{"formula": "two-atom system of uncharged P and Sr in free space", "case": "putative electronic ground state", "xc": "scalar-relativistic r²SCAN", "splitting between the two lowest-energy electron configurations found (R = 0.25 Å) [eV]": 0.01, "splitting between the two lowest-energy electron configurations found (R = 0.3 Å) [eV]": 0.47, "splitting between the two lowest-energy electron configurations found (R = 0.6 Å) [eV]": 0.07, "splitting between the two lowest-energy electron configurations found (R = 0.7 Å) [eV]": 0.96, "splitting between the two lowest-energy electron configurations found (R = 0.8 Å) [eV]": 0.03, "splitting between the two lowest-energy electron configurations found (R = 1.1 Å) [eV]": 0.15}
{"formula": "two-atom system of uncharged Cr and Pd in free space", "case": "putative electronic ground state", "xc": "scalar-relativistic r²SCAN", "splitting between the two lowest-energy electron configurations found (R = 1.3 Å) [eV]": 0.47, "splitting between the two lowest-energy electron configurations found (R = 1.4 Å) [eV]": 0.09, "splitting between the two lowest-energy electron configurations found (R = 1.5 Å) [eV]": 0.04, "splitting between the two lowest-energy electron configurations found (R = 1.6 Å) [eV]": 0.29, "splitting between the two lowest-energy electron configurations found (R = 1.8 Å) [eV]": 0.37, "splitting between the two lowest-energy electron configurations found (R = 2 Å) [eV]": 0.30}
{"formula": "two-atom system of uncharged Mo and Re in free space", "case": "putative electronic ground state", "xc": "scalar-relativistic r²SCAN", "splitting between the two lowest-energy electron configurations found (R = 0.4 Å) [eV]": 0.18, "splitting between the two lowest-energy electron configurations found (R = 0.45 Å) [eV]": 0.05, "splitting between the two lowest-energy electron configurations found (R = 0.5 Å) [eV]": 0.23, "splitting between the two lowest-energy electron configurations found (R = 0.6 Å) [eV]": 0.91, "splitting between the two lowest-energy electron configurations found (R = 0.7 Å) [eV]": 0.52, "splitting between the two lowest-energy electron configurations found (R = 0.8 Å) [eV]": 0.07}
{"formula": "two-atom system of uncharged Ba and Tl in free space", "case": "putative electronic ground state", "xc": "scalar-relativistic r²SCAN", "splitting between the two lowest-energy electron configurations found (R = 1.4 Å) [eV]": 0.88, "splitting between the two lowest-energy electron configurations found (R = 1.5 Å) [eV]": 0.77, "splitting between the two lowest-energy electron configurations found (R = 1.6 Å) [eV]": 0.66, "splitting between the two lowest-energy electron configurations found (R = 1.8 Å) [eV]": 0.44, "splitting between the two lowest-energy electron configurations found (R = 2 Å) [eV]": 0.22, "splitting between the two lowest-energy electron configurations found (R = 2.2 Å) [eV]": 0.02}
{"formula": "two-atom system of uncharged In and Lu in free space", "case": "putative electronic ground state", "xc": "scalar-relativistic r²SCAN", "splitting between the two lowest-energy electron configurations found (R = 0.4 Å) [eV]": 0.88, "splitting between the two lowest-energy electron configurations found (R = 0.45 Å) [eV]": 0.34, "splitting between the two lowest-energy electron configurations found (R = 0.5 Å) [eV]": 0.27, "splitting between the two lowest-energy electron configurations found (R = 0.6 Å) [eV]": 0.06, "splitting between the two lowest-energy electron configurations found (R = 0.7 Å) [eV]": 0.81, "splitting between the two lowest-energy electron configurations found (R = 0.8 Å) [eV]": 0.93}
{"formula": "two-atom system of uncharged O and Cu in free space", "case": "putative electronic ground state", "xc": "scalar-relativistic r²SCAN", "splitting between the two lowest-energy electron configurations found (R = 0.5 Å) [eV]": 0.77, "splitting between the two lowest-energy electron configurations found (R = 0.6 Å) [eV]": 0.04, "splitting between the two lowest-energy electron configurations found (R = 0.7 Å) [eV]": 0.46, "splitting between the two lowest-energy electron configurations found (R = 0.8 Å) [eV]": 0.57, "splitting between the two lowest-energy electron configurations found (R = 0.9 Å) [eV]": 0.41, "splitting between the two lowest-energy electron configurations found (R = 1 Å) [eV]": 0.14}
{"formula": "an isolated pair of neutral Cr and Xe atoms", "case": "lowest electronic state found", "xc": "scalar-relativistic r²SCAN", "splitting between the two lowest-energy electron configurations found (R = 1.3 Å) [eV]": 0.20, "splitting between the two lowest-energy electron configurations found (R = 1.8 Å) [eV]": 0.26, "splitting between the two lowest-energy electron configurations found (R = 2 Å) [eV]": 0.27, "splitting between the two lowest-energy electron configurations found (R = 2.2 Å) [eV]": 0.58, "splitting between the two lowest-energy electron configurations found (R = 2.4 Å) [eV]": 0.79}
{"formula": "an isolated pair of neutral Li and Se atoms", "case": "lowest electronic state found", "xc": "scalar-relativistic r²SCAN", "splitting between the two lowest-energy electron configurations found (R = 1.5 Å) [eV]": 0.89, "splitting between the two lowest-energy electron configurations found (R = 1.6 Å) [eV]": 0.44, "splitting between the two lowest-energy electron configurations found (R = 1.8 Å) [eV]": 0.16, "splitting between the two lowest-energy electron configurations found (R = 2 Å) [eV]": 0.48}
{"formula": "two-atom system of uncharged He and Mg in free space", "case": "putative electronic ground state", "xc": "scalar-relativistic r²SCAN", "splitting between the two lowest-energy electron configurations found (R = 0.25 Å) [eV]": 0.59, "splitting between the two lowest-energy electron configurations found (R = 0.3 Å) [eV]": 0.64, "splitting between the two lowest-energy electron configurations found (R = 0.35 Å) [eV]": 0.60, "splitting between the two lowest-energy electron configurations found (R = 0.4 Å) [eV]": 0.41, "splitting between the two lowest-energy electron configurations found (R = 0.45 Å) [eV]": 0.06, "splitting between the two lowest-energy electron configurations found (R = 0.5 Å) [eV]": 0.33}
{"formula": "two-atom system of uncharged Ga and Ge in free space", "case": "putative electronic ground state", "xc": "scalar-relativistic r²SCAN", "splitting between the two lowest-energy electron configurations found (R = 0.25 Å) [eV]": 0.02, "splitting between the two lowest-energy electron configurations found (R = 0.3 Å) [eV]": 0.63, "splitting between the two lowest-energy electron configurations found (R = 0.35 Å) [eV]": 0.89, "splitting between the two lowest-energy electron configurations found (R = 0.45 Å) [eV]": 0.96, "splitting between the two lowest-energy electron configurations found (R = 0.9 Å) [eV]": 0.66, "splitting between the two lowest-energy electron configurations found (R = 1 Å) [eV]": 0.01}
{"formula": "two-atom system of uncharged Fe and Se in free space", "case": "putative electronic ground state", "xc": "scalar-relativistic r²SCAN", "splitting between the two lowest-energy electron configurations found (R = 0.7 Å) [eV]": 0.69, "splitting between the two lowest-energy electron configurations found (R = 0.8 Å) [eV]": 0.23, "splitting between the two lowest-energy electron configurations found (R = 0.9 Å) [eV]": 0.06, "splitting between the two lowest-energy electron configurations found (R = 1 Å) [eV]": 0.88, "splitting between the two lowest-energy electron configurations found (R = 1.1 Å) [eV]": 0.08, "splitting between the two lowest-energy electron configurations found (R = 1.2 Å) [eV]": 0.22}
{"formula": "an isolated pair of neutral Mn and Re atoms", "case": "lowest electronic state found", "xc": "scalar-relativistic r²SCAN", "splitting between the two lowest-energy electron configurations found (R = 1.5 Å) [eV]": 0.07, "splitting between the two lowest-energy electron configurations found (R = 1.6 Å) [eV]": 0.06, "splitting between the two lowest-energy electron configurations found (R = 1.8 Å) [eV]": 0.28, "splitting between the two lowest-energy electron configurations found (R = 2 Å) [eV]": 0.03, "splitting between the two lowest-energy electron configurations found (R = 2.2 Å) [eV]": 0.18}